According to PBEsol in Quantum ESPRESSO on r²SCAN+rVV10 geometries, a polar o-phase (Pca21) ZrO2 (001) layer between two grounded Co-terminated CoSi2 (001) contacts (8 cation layers, fluorite (C1) CoSi2 pseudomorphic to the film, single ferroelectric domain, abrupt junctions, P relative to centrosymmetric cubic fluorite) (remark: not checked against measurements) has an out-of-plane electric field in the film (negative if it opposes the polarization) of 8.2 MV/cm.
At the r²SCAN+rVV10 level, tetragonal (P4mm) PbZr0.5Ti0.5O3(001) sandwiched between short-circuited Ni(001) electrodes (17 cation planes (monodomain), PbO termination, ordered alloy, fcc nickel electrodes strained to the film) (remark: not checked against measurements; an interface reacted) shows an out-of-plane electric field in the film (negative if it opposes the polarization) of -0.2 MV/cm.